GaN (space group P63mc, no. 186), wurtzite structure, in compression along [0001], other stresses relaxed by r²SCAN -> shortest Ga–N bond length at peak stress among bonds present in the unstrained crystal 1.91 angstrom, max. Ga-N interatomic distance at max. stress (zero-strain neighbor list) 1.94 angstrom